At the r2SCAN meta-GGA level, FeB-type YPt (Pnma) shows an Y 4d PDOS at EF (states/eV/Y atom) of 0.71 and a Pt 5d PDOS at EF (states/eV/Pt atom) of 0.11.
At the r2SCAN shifted to the HSE06 gap level, NbLiK2O4 (C2/m) shows a lowest photon energy with direct absorption coefficient α_dir ≥ 1 μm⁻¹ of 6.43 eV, a calculated absorption onset energy minus bandgap of 0.63 eV, a lowest photon energy with direct absorption coefficient α_dir ≥ 10 μm⁻¹ of 6.88 eV, an optical absorption coefficient for vertical transitions at a wavelength of 589 nm of 0.00 per μm and a photovoltaic efficiency limit of a 0.5 μm film from direct optical transitions of 0.0 %.
At the r2SCAN+rVV10 level, Cu3CsS2 (P-3m1) shows an electron DOS effective mass of 1.2 m_e, a conduction-band effective DOS at 300 K of 3.5e+19 per cm³, an energy difference between the first and second conduction bands of 1.67 eV, an effective hole mass of 0.92 m_e, a valence-band density-of-states effective mass of 1.5 m_e and an effective density of states in the valence band at 300 K of 4.8e+19 per cm³.
According to r2SCAN meta-GGA, RhPdGe2 (P21/m) has an absorptive part of the interband relative permittivity at 3 eV of 16 and an absorptive part of the interband relative permittivity at 5 eV of 11.
At the r2SCAN+rVV10 level, SbAs2 (C2/m) shows an average net Bader charge per Sb atom of 0.18 e and an average net Bader charge per As atom of -0.09 e.
At the r2SCAN meta-GGA level, Ti4GePN2 (P-6m2) shows a plasma frequency ωp of 4.02 eV, an rms Fermi velocity ⟨v_F²⟩^(1/2) of 4.69 ×10⁵ m/s, a ρλ of 15.3 ×10⁻¹⁶ Ω m², a lowest free-carrier plasma energy of 2.87 eV, a plasma frequency along the direction where it is highest of 4.49 eV and a ρ × λ (best axis) of 12.2 ×10⁻¹⁶ Ω m².
At the r2SCAN+rVV10 level, PdAg2Rb2Cl6 (C2/m) shows a mean Bader atomic volume of rubidium of 27.9 Å³, a mean Bader atomic volume of silver of 19.7 Å³, a mean Bader atomic volume of palladium of 20.2 Å³ and a mean Bader atomic volume of chlorine of 28.9 Å³.
At the r2SCAN meta-GGA level, FeSeS (Pmn21) shows a ΔE(VB1–VB2) of 0.15 eV.